Calculated properties

- non-crystalline InGaZnO₄, O atom (neighbours Zn at 1.95 Å (which has 4 O), In at 2.07 Å (5 O), In at 2.12 Å (6 O); 2.51 Å from the defect) at interstitial H (charge -1; as H on metal; nearest metals Zn at 1.7 Å, Zn at 1.8 Å, In at 2.2 Å, Zn at 2.5 Å and In at 3.2 Å): LAK ΔSCF on r2SCAN geometries (remark: not checked against measurements; a learned potential made the glass; usually not the lowest form at this charge; without the cell's charged background, about 0.2 eV higher per unit of positive charge) O 1s core-level binding energy shift relative to the O average in the defect-free film -0.95 eV
- amorphous SiO2 with 4.1 F per nm², O atom (in C2H4O; bonded to C, and to Si of the surface) of reacted MeCHO (inserted into a surface Si-O bond), coverage 0.69 per nm²: PBEsol ΔSCF on r2SCAN+rVV10 geometries (remark: not checked against measurements; one small patch, and a learned potential made the glass; the surface is metastable, as it has a lower form; other products may be lower) core-level O 1s binding-energy shift (relative to O bonded to C in gaseous MeCHO) -0.08 eV
- hydroxylated monoclinic ZrO2(-111), with 4.5 bridging OH per nm², O atom (in C2H3O2; bonded to C; accepting 2 H bonds from O) of reacted acetic acid (split into C2H3O2 (on Zr) and H (on O)), coverage 0.75 per nm²: PBEsol ΔSCF on r2SCAN+rVV10 geometries (remark: not checked against measurements; other products may be lower) O 1s core-level shift (CLS) from the line of O bound to C in gas-phase AcOH -1.72 eV
- In-Ga-Zn oxide (amorphous, 2:3:1 metal atomic ratio), O atom (neighbours Ga at 1.83 Å (which has 4 O), Ga at 1.94 Å (5 O), Zn at 2.25 Å (5 O), In at 2.38 Å (6 O); 2.39 Å from the defect) at an O vacancy (charge +2; the missing O was bonded to 2 Ga and 1 Zn; nearest metals Zn at 1.6 Å, Ga at 2.4 Å, Ga at 2.7 Å, Zn at 3.5 Å and Ga at 3.5 Å): r2SCAN ΔSCF (remark: not checked against measurements; a learned potential made the glass; without the cell's charged background, about 0.2 eV higher per unit of positive charge) O 1s core-level binding energy shift relative to the O average in the defect-free film 0.12 eV
- HfSiO₄ (hafnium(IV) silicate) (space group I4₁/amd), Hf vacancy (V(Hf)), charge -2, atom: O with 1 O at 1.49 Å, 1 Si at 1.71 Å and 1 Hf at 2.35 Å, 2.3 Å from the defect: r2SCAN ΔSCF (remark: such values missed their lab check; less sure, as charge may have moved towards the hole) O 1s core-level shift (CLS) referenced to the ideal bulk crystal 1.77 eV, ΔE_B(O 1s) due to final-state effects (vs. the pristine host) -0.28 eV
- nitrided Si(110)/SiO₂ stack, O atom (bonded to 2 Si at 1.62 to 1.66 Å with an angle of 135°; 0.2 Å into the amorphous SiO2 from the interface) in a stack: r2SCAN ΔSCF on HSE06 geometries (remark: atoms' shifts narrowly missed their lab check; one small model of the interface) oxygen 1s binding energy minus its average over the interior of the amorphous SiO₂ layer -0.98 eV
- orthorhombic Hf0.5Zr0.5O2(100) on amorphous SiO2, O atom (bonded to 1 Si at 1.61 Å and 1 Hf at 2.10 Å with an angle of 128°; 4.9 Å from the defect's centre; 0.7 Å into the amorphous SiO2 from the interface) at an O vacancy (charge 0; 0.4 Å into the orthorhombic Hf0.5Zr0.5O2 from the interface) in a stack: HSE06 ΔSCF (remark: atoms' shifts narrowly missed their lab check; one small model of the interface; the alloy is an ordered stand-in) O 1s BE shift vs. the same atom without the defect 0.04 eV
- HfO2/SiO2 on Si(001), O atom (bonded to 2 Si at 1.62 to 1.64 Å with an angle of 177°; 2.6 Å from the defect's centre; 0.2 Å into the Si from the Si/SiO2 interface at the channel's lower face) at an O vacancy (charge 0; 0.9 Å into the amorphous SiO2 from the Si/SiO2 interface at the channel's lower face) in a stack: HSE06 ΔSCF (remark: atoms' shifts narrowly missed their lab check; one small model of the interface; includes this model's interface dipole) O 1s binding energy shift with respect to the average peak position within the amorphous SiO₂ on top of the channel without the defect -1.32 eV
- amorphous indium-zinc oxide (1:3 In:Zn), O atom (of a hydroxyl; neighbours Zn at 2.00 Å (which has 3 O), Zn at 2.02 Å (5 O), In at 2.16 Å (6 O); H at 1.010 Å; 1.01 Å from the defect) at interstitial H (charge -1; as a hydroxyl; nearest metals Zn at 2.3 Å, Zn at 2.4 Å, In at 2.7 Å, Zn at 2.7 Å and Zn at 2.8 Å): r2SCAN ΔSCF (remark: a learned potential made the glass; it may ionize in a larger cell; metals trap two of the electrons, and in HSE06 such forms are almost never as stable as charge +1; without the cell's charged background, about 0.2 eV higher per unit of positive charge) O 1s core-level binding energy shift relative to the O average in the defect-free film 0.50 eV
- bilayer of a-HfO₂ on top of a-In₃GaZn₂O₈, O atom (bonded to 1 Zn at 2.03 Å and 3 In at 2.06 to 2.25 Å; 4.9 Å into the amorphous In3GaZn2O8 from the interface) in a stack: HSE06 ΔSCF (remark: atoms' shifts narrowly missed their lab check; one small model of the interface) oxygen 1s binding energy minus its average over the interior of the amorphous In₃GaZn₂O₈ layer 0.25 eV
- OH-terminated amorphous HfO₂ (6.7 OH nm⁻²), O atom (bonded to H and C; donating an H bond to O) of intact adsorbed HCOOH, coverage 0.84 per nm²: PBEsol ΔSCF on r2SCAN+rVV10 geometries (remark: not checked against measurements; one small patch, and a learned potential made the glass; at best metastable, as a reacted form is lower) O 1s core-electron binding energy shift (ΔCEBE) relative to the O with bonded neighbours H and C in HCOOH vapour -2.53 eV
- MgO (space group Fm-3m), Ge on Mg's site, charge 0, atom: O with 5 Mg at 2.02 to 2.13 Å and 1 Ge at 2.23 Å, 2.2 Å from the defect: r2SCAN ΔSCF (remark: such values missed their lab check) O 1s core-level shift (CLS) referenced to the ideal bulk crystal -0.38 eV, O 1s BE shift due to initial-state effects, relative to the perfect lattice 0.14 eV, ΔE_B(O 1s) due to final-state effects (vs. the pristine host) -0.52 eV
- uncovered (111) face of copper, O atom (bonded to C and Si) of intact adsorbed Si(nPr)(OMe)3, coverage 0.67 per nm²: PBEsol ΔSCF on r2SCAN+rVV10 geometries (remark: not checked against measurements) core-level O 1s binding-energy shift (relative to O bonded to C and Si in gaseous Si(nPr)(OMe)3, after adding the adsorbate-free surface's work function) -0.04 eV
- amorphous Al₂O₃ film on a monolayer of MoS₂, O atom (bonded to 4 Al at 1.87 to 2.25 Å; 3.1 Å into the amorphous Al2O3 from the interface) in a stack: r2SCAN ΔSCF on HSE06+D3(BJ) geometries (remark: atoms' shifts narrowly missed their lab check; one small model of the interface) oxygen 1s binding energy minus its average over the interior of the amorphous Al₂O₃ layer -0.51 eV
- amorphous In-Zn oxide (In:Zn = 5:1), O atom (of a hydroxyl; neighbours In at 2.10 Å (which has 4 O), In at 2.29 Å (6 O), In at 2.38 Å (6 O); H at 1.002 Å; 1.0 Å from the defect) at interstitial H (charge +1; as a hydroxyl; nearest metals In at 2.5 Å, In at 2.7 Å, In at 2.8 Å, In at 2.8 Å and In at 2.9 Å): LAK ΔSCF on r2SCAN geometries (remark: a learned potential made the glass; without the cell's charged background, about 0.2 eV higher per unit of positive charge) O 1s core-level binding energy shift relative to the O average in the defect-free film 1.70 eV
- W(110)/a-Al₂O₃/W(110), O atom (bonded to 1 Al at 1.83 Å and 2 W at 2.02 to 2.08 Å; 1.5 Å into the amorphous Al2O3 from the electrode's outer plane) in a stack: PBEsol ΔSCF on r2SCAN geometries (remark: atoms' shifts narrowly missed their lab check; one small model of the interface; the stack has a lower, rebuilt form; the shift's zero is unsure by a few tenths of an eV) ΔE_B(O 1s) relative to the a-Al₂O₃ average taken 3–5.5 Å from the metal electrode -1.17 eV, initial-state component of the O 1s BE shift (vs. mean BE 3–5.5 Å from the metal in a-Al₂O₃) 0.39 eV, total minus initial-state O 1s core-level shift (both relative to the mean line in amorphous Al₂O₃ at 3 to 5.5 Å from the metal) -1.56 eV
- amorphous In-Ga-Zn oxide (In:Ga:Zn = 4:2:3), O atom (neighbours Zn at 1.90 Å (which has 4 O), In at 2.13 Å (5 O), In at 2.15 Å (6 O); 2.57 Å from the defect) at interstitial H (charge -1; as H on metal; nearest metals Zn at 1.6 Å, In at 2.1 Å, In at 2.9 Å, In at 3.0 Å and In at 3.1 Å): r2SCAN ΔSCF (remark: not checked against measurements; a learned potential made the glass; usually not the lowest form at this charge; without the cell's charged background, about 0.2 eV higher per unit of positive charge) O 1s core-level binding energy shift relative to the O average in the defect-free film -0.94 eV
- monoclinic gallium sesquioxide, Ge–vacancy complex (Ge(Ga)–V(Ga)), charge -2, on the Ga site with 4 O at 1.84 to 1.87 Å, atom: O with 3 Ga at 1.89 to 1.94 Å, 2.0 Å from the defect: HSE06 ΔSCF on r2SCAN geometries (remark: such values missed their lab check) O 1s BE shift referenced to the same crystallographic site in the pristine host -1.96 eV, O 1s binding energy minus its site-averaged value in the defect-free lattice -1.86 eV
- bare RuAl(110) surface, O atom (bonded to Al and 2 Ru of the surface) of adsorbed atomic O, coverage 1.00 per nm²: PBEsol ΔSCF on r2SCAN+rVV10 geometries (remark: not checked against measurements) O 1s CLS relative to O coordinated to 2 H in an isolated H₂O molecule, with the pre-adsorption surface work function added -4.99 eV
- SiO₂-covered 4H-SiC(11-20), O atom (bonded to 1 C at 1.47 Å and 1 Si at 1.65 Å with an angle of 117°; 0.6 Å into the amorphous SiO2 from the interface) in a stack: PBEsol ΔSCF on HSE06 geometries (remark: atoms' shifts narrowly missed their lab check; one small model of the interface) oxygen 1s binding energy minus its average over the interior of the amorphous SiO₂ layer -0.77 eV, initial-state contribution to the O 1s core-level shift relative to the mean line inside the amorphous SiO₂ 0.40 eV, final-state screening component of the O 1s XPS shift from the mean line in the bulk-like region of the amorphous SiO₂ -1.17 eV
- Si₄O₅N₂ on (001)-oriented Si, O atom (bonded to 2 Si at 1.62 to 1.65 Å with an angle of 166°; 3.3 Å from the defect's centre; 0.6 Å into the amorphous Si4O5N2 from the interface) at a Si dangling bond (backed by three Si, a centre of the Pb family) with added F (charge 0; 0.9 Å into the Si from the interface) in a stack: HSE06 ΔSCF (remark: atoms' shifts narrowly missed their lab check; one small model of the interface) O 1s BE shift (reference: mean peak position inside the amorphous Si₄O₅N₂, defect absent) -0.84 eV
- amorphous indium-gallium oxide (3:1 In:Ga), O atom (neighbours In at 2.08 Å (which has 5 O), In at 2.17 Å (5 O), In at 2.20 Å (6 O), In at 2.43 Å (6 O); 2.42 Å from the defect) at interstitial H (charge -1; as H on metal; nearest metals In at 1.8 Å, In at 1.9 Å, Ga at 2.8 Å, Ga at 3.0 Å and Ga at 3.7 Å): r2SCAN ΔSCF (remark: not checked against measurements; a learned potential made the glass; usually not the lowest form at this charge; without the cell's charged background, about 0.2 eV higher per unit of positive charge) O 1s core-level binding energy shift relative to the O average in the defect-free film -0.56 eV
- amorphous Ga-Zn oxide (Ga:Zn = 1:2), O atom (neighbours Ga at 1.81 Å (which has 4 O), Zn at 1.91 Å (4 O), Zn at 1.93 Å (4 O); 2.6 Å from the defect) at interstitial H (charge -1; as H on metal; nearest metals Zn at 1.6 Å, Zn at 1.8 Å, Zn at 2.8 Å, Zn at 3.2 Å and Ga at 3.3 Å): r2SCAN ΔSCF (remark: not checked against measurements; a learned potential made the glass; usually not the lowest form at this charge; includes a lasting rearrangement of the glass; without the cell's charged background, about 0.2 eV higher per unit of positive charge) O 1s core-level binding energy shift relative to the O average in the defect-free film 0.12 eV
- rutile titanium(IV) oxide (space group P4₂/mnm), vacancy–H complex (V(Ti)–Hᵢ), charge -3, atom: O with 2 Ti at 1.80 to 1.81 Å, 2.1 Å from the defect: HSE06 ΔSCF on r2SCAN geometries (remark: such values missed their lab check) O 1s core-level shift (CLS) referenced to the ideal bulk crystal -0.50 eV